Simulation summary

ScCuBaTe3 (Cmcm) was studied in HSE06, where its V/N equals 29.5 Å3/atom.